Computed values

We ran HSE06 hybrid DFT on the C_O-La_Hf complex in ordered Hf₀.₅Zr₀.₅O₂ in Pc (polar orthorhombic phase, Hf and Zr in alternate (001) planes, charge 0, spin 1/2, on the O site with 2 Hf and 2 Zr at a mean 2.19 Å, about C1 symmetry, nucleus: O with 2 Hf at 2.13 to 2.24 Å and 2 Zr at 2.17 to 2.41 Å, 2.55 Å from the atom with the most spin) (remark: this charge is never the stable one) and found that its isotropic hyperfine interaction with the oxygen-17 nucleus is -17.5 MHz, its A_dip(¹⁷O) (A∥ = A_iso + 2A_dip) is -6.90 MHz, its ¹⁷O NQCC is -1.11 MHz, its asymmetry parameter η is 0.59, its N↑ − N↓ in the atom's Voronoi cell is 0.043 electrons and its atomic s spin population ρs (PAW sphere) is 0.002 electrons.

When Cr_Al in wurtzite aluminium nitride (q = -1, S = 4/2, without phonon–carrier scattering, n_def = 1×10²⁰ cm⁻³) is calculated with PBEsol (partly with r2SCAN force constants) + T-matrix and Boltzmann transport (remark: the same calculation in r2SCAN missed its lab check on dopants that give free carriers; the defect's scattering is probably a little low; leaves out scattering by the defect's spin or reorientation; sensitive to a small gap between the defect's levels), the phonon thermal conductivity normal to the c-axis at 300 K is 114 W/mK and the c-axis lattice thermal conductivity κL at 300 K is 119 W/mK.

We ran RPBE//rev-vdW-DF2 on the bond scission step CH₂C(O)CHCCH* → CH₂CCHCCH* + O* on the Al/Ir-terminated (110) facet of IrAl decorated with Al adatoms at 11.7 nm⁻² (slab cell with a surface area of 1.02 nm²) and found that its ΔETS relative to the clean surface (gas-phase reference for both) is -1.13 eV.

We ran HSE06 on r2SCAN geometries on an O atom (bonded to 2 In and 1 Ga; 3.89 Å from the defect) at interstitial H (charge -1; as a hydroxyl; nearest metals In at 2.4 Å, Ga at 2.6 Å, In at 2.6 Å, In at 2.7 Å and In at 2.8 Å) in In-Ga-O in the amorphous phase (In:Ga at. ratio 3:1) (remark: such values missed their lab check; a learned potential made the glass; it may ionize in a larger cell; metals trap two of the electrons, and in HSE06 such forms are almost never as stable as charge +1) and found that its ¹⁷O quadrupole coupling C_Q (eQV_zz/h) is 3.91 MHz.